{"compound": "SrBi2O6", "space_group": "P-31m", "method": "r²SCAN, Reuss's bound at 300 K", "r2SCAN Reuss-averaged bulk modulus at 300 K [GPa]": 70.7}
{"compound": "ScZr3Sb2", "space_group": "P4/nmm", "method": "DFT (r2SCAN)", "crystallographic density Dx [g/cm³]": 6.81, "formation energy with respect to competing phases [meV/atom]": 1, "crystal binding energy relative to isolated atoms [eV per atom]": 5.16, "Fermi-level density of states [per eV per atom]": 0.87}
{"compound": "(001)-oriented NaSr5Tl6 surface", "space_group": "#71", "method": "DFT (r2SCAN)", "surface energy γ [J m-2]": 0.52}
{"compound": "CuZn35O36", "space_group": "#156", "method": "hybrid DFT (HSE06)", "calculated band gap Eg [eV]": 2.44}
{"compound": "double perovskite Sr2MgUO6", "system": "ion: H, by: interstitial, directions: 3", "method": "a search for hops corrected in HSE06 (with a learned potential, which alone relaxed some or all structures)", "energy barrier for interstitial hydrogen migration in three dimensions with the HSE06 hybrid functional [eV]": 0.383}
{"compound": "TlBiO3", "space_group": "#161", "method": "derived from a search for surface states (r²SCAN)", "remark": "may differ on a face or cut of like energy; a learned potential puts a cut that couldn't be used 0.19 J/m² lower", "semi-local surface gap normalised to the bulk value, Eg,surf/Eg,bulk [%]": 90}
{"compound": "(11-1)-oriented Hg8Zn3MnTe12 surface", "space_group": "#1", "method": "r²SCAN+rVV10", "surface energy γ [J m-2]": 0.39}
{"compound": "(101)-oriented orthorhombic Ni4B3 surface", "method": "DFT (r2SCAN)", "remark": "on the second side of (101), N next to Ni, H to B and Ni", "energy of dissociatively adsorbed NH3 with adjacent fragments, using the r²SCAN functional [eV]": -0.97}
{"compound": "NiAgBi2", "space_group": "#164", "method": "r²SCAN+rVV10", "shear modulus [GPa]": 29, "tensile modulus [GPa]": 77}
{"compound": "GaGeO2", "space_group": "R-3m", "method": "DFT (r2SCAN)", "crystallographic density Dx [g/cm³]": 6.13, "formation energy with respect to competing phases [meV/atom]": 183, "crystal binding energy relative to isolated atoms [eV per atom]": 4.56, "Fermi-level density of states [per eV per atom]": 0.10}
{"compound": "NiIrCl6", "space_group": "#5", "method": "hybrid DFT (HSE06)", "calculated smallest valence-to-conduction band separation at the same k-point [eV]": 0.71}
{"compound": "cadmium tin diphosphide chalcopyrite", "system": "neutral missing Cd atom", "method": "DFT (r2SCAN)", "vacancy-induced change in total magnetic moment [μ_B]": 0.00}